crystal	space group	case	theory	remark	result
the transition state in the aqueous cleavage of the Ge-Si bond of GeH2-Si on an edge of a ten-atom cage cut from silicon and capped with H, as on a (100) face, with Si elsewhere (a cluster model of SiGe) by HF2⁻	-	3 further explicit waters, etchant at 1 mol/L, direct path with no adduct; at this point: Ge-F forms, Ge-Si breaks and H transfer	ωB97M-V/SMD//B3LYP-D4	-	Wiberg index of the scissile Ge–Si bond to the leaving group 0.06; IAO atomic charge at the Ge centre 0.69 e; intrinsic atomic orbital (IAO) charge of the departing silicon -0.18 e; forming-bond Ge–F Wiberg index 0.53
Si-Si oxidation in the Si(SiH₃)F₂-SiH₃ silicon cluster model by H₂O₂(aq)	-	2 further explicit waters, etchant at 1 mol/L, multistep oxidation	DLPNO-CCSD(T)/CBS//B3LYP-D4 plus ωB97M-V/SMD solvation	this method missed its lab check	ΔG‡(25 °C, largest rise from reactants or any earlier minimum) 79.4 kJ/mol; log10 of the reaction rate per bond in 1/s from the Eyring equation at 25 °C with 1 M etchant -1.1
In₂O₃(111) (bixbyite, clean surface)	-	F atom (bonded to 3 In of the surface) of reacted MoF6 (split into F5MoO (with O from the slab, on In) and F (on In)), coverage 0.56 per nm²	r²SCAN ΔSCF on r²SCAN+rVV10 geometries	not checked against measurements; other products may be lower	F 1s binding energy minus that of F bonded to Mo in gaseous MoF₆ -3.49 eV; initial-state contribution to the F 1s core-level shift relative to F bonded to Mo in gas-phase MoF₆ -2.20 eV; screening contribution to the F 1s binding energy shift with respect to F bound to Mo in gaseous MoF₆ -1.29 eV
the reaction TiCl* → Ti* + Cl* on Si/Ti-terminated Ti5Si3(0001)	-	-	harmonic transition-state theory on rev-vdW-DF2	this method missed its lab check on barriers	log10 of the forward rate constant in s⁻¹ at 200 °C 7.8; log10 of the forward rate constant in s⁻¹ at 300 °C 8.6; log10 of the forward rate constant in s⁻¹ at 400 °C 9.2
amorphous In-Ga-Zn oxide (In:Ga:Zn = 5:1:3)	-	O atom (bonded to 1 In, 2 Ga and 1 Zn; to 1 In and 2 Ga without the defect; 3.63 Å from the defect) at an O vacancy holding one H (charge -1; as H on metal; the missing O was bonded to 2 In and 2 Zn; nearest metals In at 1.6 Å, In at 2.0 Å, Zn at 2.1 Å, Zn at 3.2 Å and Zn at 3.5 Å)	r²SCAN	not checked against measurements; a learned potential made the glass; metals trap two of the electrons, and in HSE06 such forms are almost never as stable as charge +1; without the cell's charged background, about 0.2 eV higher per unit of positive charge; with the core hole its sign may differ	initial-state contribution to the O 1s binding energy shift from the average over O atoms in the defect-free film 0.01 eV; initial-state O 1s core-level binding energy shift relative to the same atom in the defect-free structure 0.12 eV
HfI₄/SiH₃CH₃ thermal ALD process for HfSi on Si-terminated HfSi(210) (b < c < a setting)	-	doses: 10 Pa for 2 s then 100 Pa for 10 s, with 5 s purges	a mean-field microkinetic model on rev-vdW-DF2 (worse than guessing on published processes)	this model missed its lab check; saturation is unsure, as dense layers rebuild the surface; no growth of HfSi, with solid SiC favoured; that may be false, as this functional puts deposition too far uphill	net Hf atom uptake per ALD cycle at 100 °C 0.00 atoms/nm²; net Si atom uptake per ALD cycle at 100 °C 0.00 atoms/nm²; net Hf atom uptake per ALD cycle at 300 °C 0.00 atoms/nm²; net Si atom uptake per ALD cycle at 300 °C 0.00 atoms/nm²
monoclinic hafnium oxide	P2₁/c, no. 14	carbon substitutional on oxygen adjacent to a niobium substitutional on hafnium, in its lowest form at each charge	r²SCAN	not checked against measurements	relaxation volume in charge state -1 with the Fermi level at the valence band maximum 3.4 Å³; relaxation volume in charge state -1 with the Fermi level at the conduction band minimum 2.5 Å³; gradient of formation energy against tensile biaxial strain, (001) plane, charge -1, p-type limit (E_F at VBM) -31 meV/%; strain coefficient of the formation energy for uniaxial stress along [100], tension positive, charge state q = -1, E_F = VBM -54 meV/%
2×1-reconstructed (100) face of silicon with one hydrogen atom chemisorbed on every dimer atom	-	band of the C-C stretch of CH bonded to two C and Ru (mixed with the bend of CH bonded to two C and Ru; the higher in wavenumber of 2 such; 2 modes per cell) at the reacting site after the step Si-H* + RuCp2 → Si-Ru(C5H5)* + CpH, 1.2 nm² cell	r²SCAN+rVV10	not checked against measurements; the product may have lower forms	integrated IR absorption intensity per cell, polarised along the surface normal 1.2 km/mol